transition-state theory on HSE06-D3(BJ)//r2SCAN+rVV10 gives the reaction [C5H12O2Si]H* + RuO4 → [C5H12O2Si]ORuO2(OH)* at a full inhibitor layer of trimethoxy(propyl)silane (bound by Si(nPr)(OMe)3 + H* → SiC5H13O2* + CH4O; 2.8 per nm²) on amorphous SiO2 with 4.1 OH/nm² (10 Pa gas pressure, 1.45 nm² cell) (remark: not checked against measurements; an unconfirmed saddle; one patch of a glass that a learned potential made; the slab has a lower form; with estimated vibrations) an Arrhenius E_a of the reaction from the adsorbed state at 250 °C of 0.67 eV, a log10 of the surface reaction rate constant relative to the adsorbed state, k in s⁻¹, T = 250 °C of 6.2, a log10 of the reverse rate constant in s⁻¹ at 250 °C of -7.7 and a log10 of the forward rate per site in s⁻¹ at 250 °C, ignoring the reverse reaction of -2.3.